Formula & Symmetry & Theory & Result \\
\hline
TiVO$_{4}$ & C222$_{1}$, No. 20 & r2SCAN+U & μ_0M_s 0.17 T \\
CePu$_{2}$Br$_{6}$ & C2/m, No. 12 & r2SCAN+rVV10 & μ_0M_s 0.56 T; spin polarization of the density of states at the Fermi level 100 % \\
Fe$_{5}$Ni & Cmmm, No. 65 & r2SCAN & μ_0M_s 2.44 T; spin polarization of the density of states at the Fermi level -48 % \\
K$_{2}$PuO$_{3}$ & C2/m, No. 12 & r2SCAN & μ_0M_s 0.45 T \\